First-principles data

According to optB88-vdW//rev-vdW-DF2, the reaction BH2* → BH* + H* on Mo(321) (remark: not checked against measurements) has a ΔE_r (each adsorbed species calculated separately) of -0.13 eV.
At the r2SCAN+rVV10//rev-vdW-DF2 level, the reaction CH2CHCHCH* → CH2CHCHC* + H* on Ru(10-11) (remark: not checked against measurements) shows a ΔE_r (each adsorbed species calculated separately) of -0.75 eV.